Computed values

compound & symmetry & system & functional & remark & surface energy [J/m²] \\
\hline
(010) orthorhombic Mg2SnO4 surface & Pbam, #55 & 9.8 Å film & DFT-PBE & doubtful: it includes the strain energy of another functional's geometry & 1.14 \\
(11-20) rhombohedral TaSiC2 surface & R3m, #160 & 8.0 Å film & PET-OMat-S (machine-learned potential) & - & 1.88 \\